First-principles data

| compound | symmetry | system | method | result |
|---|---|---|---|---|
| Y₂Mg₂Ru | I4/mmm | - | r2SCAN | crystallographic density Dx 4.59 g/cc; decomposition energy ΔEd (compound minus competing phases) -9 meV atom⁻¹; cohesive energy Ec 3.84 eV atom⁻¹; D(EF) 0.46 per eV per atom |
| Hf₃TiNi₄Ge₄ | I4̄2m | - | r2SCAN with the gap of HSE06, with independent particles | imaginary part of the film's refractive index at 365 nm 2.53; real part of the film's complex refractive index at 365 nm 4.06 |
| LaBiThO₂ | I4mm | - | HSE06 | total magnetic moment per atom 0.00 μB/atom |
| HgMo₂Te₄ | R3̄m | - | r2SCAN+rVV10 | formation energy from the elements -0.25 eV atom⁻¹ |
| Mn₂NH | I4̄2d | - | r2SCAN | crystallographic density Dx 4.88 g/cc; cohesive energy Ec 3.69 eV atom⁻¹; D(EF) 0.018 per eV per atom |
| MgO2 | Pa-3 | temperature: 300 | Boltzmann equation in r2SCAN | mean phonon thermal conductivity at room temperature calculated with the r2SCAN functional 39.5 W m⁻¹ K⁻¹; lowest principal lattice thermal conductivity at room temperature from the phonon Boltzmann equation with r2SCAN force constants 39.49 W m⁻¹ K⁻¹; ratio of maximum to minimum directional lattice thermal conductivity at room temperature from the Boltzmann transport equation with the r2SCAN functional 1.00; average frequency-normalised phonon linewidth at room temperature (Boltzmann transport, r2SCAN) 0.77 %; fractional contribution of intermode tunnelling to κph at room temperature from the phonon Boltzmann equation in r2SCAN 2.31 % |
| InGaSe3 | Cm | - | evGW0 | calculated Eg 1.75 eV |
| Mn₄FeAs₄ | I4/m | - | r2SCAN | total magnetic moment per atom 0.00 μB/atom |